At the r2SCAN level, MgCdCu₃Si (magnesium cadmium copper silicide) (P6₃mc) shows a formation energy per atom of -0.1 eV atom⁻¹.
According to r2SCAN-L, PtNiSb4 (P2/m) (remark: doubtful: it includes the strain energy of another functional's geometry) has a formation energy per atom of -0.3 eV atom⁻¹.
According to LAK, MoRuGe₂ (molybdenum ruthenium germanide) (P2₁) (remark: doubtful: it includes the strain energy of another functional's geometry) has a formation energy per atom of -0.1 eV atom⁻¹.
At the r2SCAN level, PbCdSn₂S₄ (lead cadmium tin sulfide) (Imma) (remark: doubtful: it includes the strain energy of another functional's geometry) shows a formation energy per atom of -0.5 eV atom⁻¹.
At the SevenNet-l3i5 (machine-learned potential) level, the Co-Cu compound Co₈Cu (I4/mmm) shows a formation energy per atom of 0.0 eV atom⁻¹.
According to MACE-MPA-0 (machine-learned potential), U₂O₂Cl₅ (Cmmm) has a formation energy per atom of -2.4 eV atom⁻¹. Experimentally, U2O2Cl5 (phase not stated) has a formation enthalpy of -2197.4 kJ/mol (single crystal, 298 K).
At the r2SCAN+SOC level, the Mg-Pd-In compound Mg₂Pd₂In₃ (C2/m) (remark: doubtful: it includes the strain energy of another functional's geometry) shows a formation energy per atom of -0.5 eV atom⁻¹.
At the MACE-MPA-0 (machine-learned potential) level, the La-Ni-Pd-Au compound La₂Ni₃PdAu₃ (Cm) shows a formation energy per atom of -0.5 eV atom⁻¹.
According to HSE06, the Ca-Pt-Ga-Sn compound Ca₂Pt₂GaSn₃ (Cm) (remark: doubtful: it includes the strain energy of another functional's geometry) has a formation energy per atom of -0.8 eV atom⁻¹.
At the mBEEF level, Ti4C3Bi (R-3m) (remark: doubtful: it includes the strain energy of another functional's geometry) shows a formation energy per atom of -0.8 eV atom⁻¹.
At the PBEsol level, In₂Al₃P₂Sb₃ (Imm2) shows a formation energy per atom of -0.2 eV atom⁻¹.
At the r2SCAN level, GaAl3BAs5 (Imm2) shows a formation energy per atom of -0.4 eV atom⁻¹.
According to PET-MAD-S 1.6+D3(BJ) (machine-learned potential), CsNa2TaS4 (I-42m) has a formation energy per atom of -1.5 eV atom⁻¹.
According to BEEF-vdW, the Ta-Ti-Nb-Al compound Ta₅Ti₆NbAl₁₂ (I4/mmm) (remark: doubtful: it includes the strain energy of another functional's geometry) has a formation energy per atom of -0.3 eV atom⁻¹.
According to HSE06, Pt₄Pd₃Sb (platinum palladium antimonide) (I4/mmm) (remark: doubtful: it includes the strain energy of another functional's geometry) has a formation energy per atom of -0.3 eV atom⁻¹.
At the HSE06 level, LuYLa₂O₄Te₂ (Amm2) shows a formation energy per atom of -3.1 eV atom⁻¹.